First-principles data

Crystal & Space group & System & Method & Remark & Energy difference ΔE with respect to the Pmmm phase [meV per atom] \\
\hline
CsPbI$_2$Br & #47 & initial space group P21/m & SCAN & doubtful: it includes the strain energy of another functional's geometry & -0.04 \\